DFT results

When Zn₂C₃ in C2/m, monoclinic is calculated with hybrid DFT (HSE06), the calculated lowest direct band-gap energy E_dir is 1.847 eV and the hole effective mass (harmonic mean over directions) is 0.489 m₀.
When YRhTe in F4̄3m, cubic is calculated with HSE12, the calculated VBM–CBM gap is 1.1 eV.